First-principles data

According to r2SCAN+rVV10, monoclinic Ge5OSe4 (C2) has a formation energy of -0.42 eV per atom. According to DFT-r2SCAN, tetragonal CuPd2Ni (P4/mmm) has a formation energy of -0.03 eV per atom. According to DFT-r2SCAN, tetragonal Cd4MgPb2BaO8 (I4/mmm) has a volume of 14.6 Å³ per atom. According to DFT-r2SCAN, the (11-20) hexagonal Ni6Si2B surface (P-62m) (non-spin-polarized) has a surface energy of 2.38 J/m².